## PaGaI₆ (space group C2/m)
r2SCAN+rVV10 results
hole mass (along [101]): 0.37 m_e
hole mass (along [10−1]): 1.1 m_e
hole mass (along b): 5.0 m_e

## Co₃Eu₂O₈ (space group C2/m)
r2SCAN+U results
electron mass (along b): 33 m_e
electron mass (at 30° from [101]): 35 m_e